Calculated properties

Q: What does HSE06 give for orthorhombic dicalcium silicide in Pnma, no. 62?
A: The lattice thermal conductivity in its best direction at 300 K by the Boltzmann equation in HSE06 is 2.51 W/(m K).

Task: estimate the r²SCAN result for La7Rh5 in C2/m, no. 12.
Answer: density 7.43 g/cm³, energy above competing phases 20 meV/atom, cohesive energy 5.26 eV/atom and states at Fermi level 0.62 per eV per atom

Q: What does r²SCAN give for KGd2AgS4 in Cmcm?
A: The bulk modulus is 51 GPa.

Q: What does r²SCAN give for Sc2In3 in P4/m?
A: The spin polarisation of the current, negative for the minority spin is -17 %, the lowest plasma frequency of any direction is 3.10 eV, the highest plasma frequency of any direction is 3.44 eV, the resistivity times mean free path is 19.7 10⁻¹⁶ Ω m², the resistivity times mean free path, along the best axis is 15.9 10⁻¹⁶ Ω m² and the resistivity times mean free path, along the worst axis is 22.4 10⁻¹⁶ Ω m².